Crystal, Case, Functional, Remark, Infrared band strength per cell for out-of-plane polarisation [km/mol]
(101) surface of α-cristobalite SiO2 with 4.9 Q³ silanols/nm², "band of the O-H stretch of OH bonded to Si (one mode per cell) at the reacting site after the step O-SiMe3* + AlCl3 → O-AlCl2* + SiMe3Cl (earlier: SiMe3(NMe2) binds at O-H and loses NMe2 as HNMe2), simulation cell of 1.6 nm²", PBEsol, not checked against measurements; the product may have lower forms, 7.0